First-principles data

triclinic Ag₄Zn₂SnSiO₈ [P1], -2.4% biaxial strain in the (100) plane by AM05 => calculated E_gap 0.15 eV
monoclinic C₃₈H₂₂ [P2₁/c] by GW (G0W0 from PBEsol) => calculated E_gap 2.62 eV
tetragonal MgLaAgSn₂ [I4̄m2] by r²SCAN => calculated E_gap 0.00 eV
Pt4Co2PdNi [Amm2] by HSE06 => calculated E_gap 0.00 eV